Simulation summary

r2SCAN run on β-Si₃N₄, Oᵢ–Hᵢ center, charge +1, C1 symmetry, local vibrational mode: the 2nd highest of 2, a bend or wag of H across its bond to O finished: Δω_harm (¹⁶O → ¹⁸O at the defect O) = -5.3 cm^-1, harmonic wavenumber shift Δν for ¹⁵N-for-¹⁴N substitution at one nitrogen atom 1.49 Å from the defect's oxygen = -2.3 cm^-1
r2SCAN run on Si-I, Oᵢ–Pt_Si center, charge +1, Cs symmetry, local vibrational mode: the highest of 2, an asymmetric Si-O-Si stretch finished: Δω_harm (¹⁶O → ¹⁸O at the defect O) = -51.5 cm^-1
r2SCAN run on monoclinic HfO2 [P21/c], Si on Hf's site next to Si on Hf's site, charge -2, C1 symmetry, local vibrational mode: the 2nd highest of 2, mainly a stretch of O-Si (remark: its lab check passed, but had no case like this; may lie within the host's longitudinal optical band) finished: harmonic isotope shift for ²⁸Si → ³⁰Si at both Si atoms of the defect = -9.0 cm^-1, Δω_harm (¹⁶O → ¹⁸O at an O site 1.66 Å from the defect Si) = -13.5 cm^-1